First-principles data

## RhSi (P213), free-standing 1.06 nm diameter [100] nanowire, 32 atoms per repeat, as Rh16Si16
PBEsol on rescaled r2SCAN geometries results
remark: this method missed its lab check on elements' work functions
Φ: 4.81 eV

## an adlayer of SiCl on Si-terminated HfSi(210) (axes b < c < a), 1.07 nm² cell
rev-vdW-DF2 results
remark: at best metastable in rev-vdW-DF2
work function at an adsorbate density of 1.9 nm⁻²: 4.67 eV
mean net charge per adsorbate from Bader analysis, coverage 1.9 per nm²: -0.44 e
work function at an adsorbate density of 2.8 nm⁻²: 4.80 eV
mean net charge per adsorbate from Bader analysis, coverage 2.8 per nm²: -0.44 e

## nickel monosilicide (Pnma, #62), substrate-free layer, 1.17 nm thick, parallel to the (010) plane, 7 atomic layers thick, top surface covered by an ordered fluorine overlayer at 3.5 atoms nm⁻²
DFT (r2SCAN) results
remark: this method missed its lab check on elements' work functions
(Φ$_{top}$ + Φ$_{bottom}$)/2: 5.09 eV

## rhodium aluminide (Pm$\bar{3}$m, #221), freestanding [100]-oriented nanowire, 1.84 nm in diameter,, 60 atoms per unit cell, composition Al$_{30}$Rh$_{30}$
PBEsol on rescaled r2SCAN geometries results
remark: this method missed its lab check on elements' work functions
Φ: 4.25 eV

## atomic bromine adsorbed as a layer on Mo(321), supercell area of 1.11 nm²
rev-vdW-DF2 results
remark: a forced packing, past saturation
work function at an adsorbate density of 12.6 nm⁻²: 5.53 eV
mean net charge per adsorbate from Bader analysis, coverage 12.6 per nm²: -0.41 e

## one Zn atom on free-standing pristine monolayer 1T-TiS2, where it lands, in a periodic sheet of 48 atoms
r2SCAN+rVV10 results
work function on the side with the atom: 5.25 eV

## adlayer of cod on Al/Ir-terminated IrAl(110), 1.02 nm² cell, cod: 1,5-cyclooctadiene
rev-vdW-DF2 results
remark: a forced packing, past saturation
work function at an adsorbate density of 3.9 nm⁻²: 3.53 eV
mean net charge per adsorbate from Bader analysis, coverage 3.9 per nm²: -0.24 e

## pseudomorphic Au overlayer on Zr(0001), 3 ML
r2SCAN+rVV10 results
remark: the slab's magnetism may be an artefact
surface work function: 5.20 eV
nearest-neighbor distance from the first layer to substrate Zr: 2.85 angstrom
top-layer spin magnetic moment per atom (Hirshfeld, absolute value): 0.00 Bohr magnetons
d-band center (ε$_{d}$) of the topmost layer relative to E$_{F}$: -3.25 eV

## epitaxial Ru film lattice-matched in plane to the bare ZrN(100) substrate, 2 ML
r2SCAN+rVV10 results
remark: a stack has a lower form in a 2×2 cell
surface work function: 4.58 eV
nearest-neighbor distance from the first layer to substrate N: 2.09 angstrom
average Bader charge of the first-layer atoms: -0.15 e
top-layer spin magnetic moment per atom (Hirshfeld, absolute value): 1.50 Bohr magnetons
d-band center (ε$_{d}$) of the topmost layer relative to E$_{F}$: -1.38 eV

## layer of adsorbed CO on Si-terminated ZrSi$_{2}$(021) (lattice parameters c < a < b), supercell area of 0.92 nm²
rev-vdW-DF2 results
work function at an adsorbate density of 8.7 nm⁻²: 5.50 eV
mean net charge per adsorbate from Bader analysis, coverage 8.7 per nm²: -0.41 e
work function at an adsorbate density of 10.9 nm⁻²: 5.42 eV
mean net charge per adsorbate from Bader analysis, coverage 10.9 per nm²: -0.45 e

## OH adsorbed on Al/Ni-terminated NiAl(110), supercell area of 0.94 nm²
rev-vdW-DF2 results
work function at an adsorbate density of 1.1 nm⁻²: 4.38 eV
mean net charge per adsorbate from Bader analysis, coverage 1.1 per nm²: -0.89 e

## clean Cu(100) surface after uptake of 7.9 I atoms/nm², 1.01 nm² supercell
r2SCAN+rVV10 results
remark: a rebuilt layer, which a real surface needn't reach; this method missed its lab check on level shifts
surface work function: 5.07 eV
work function shift with respect to the unmodified surface: 0.48 eV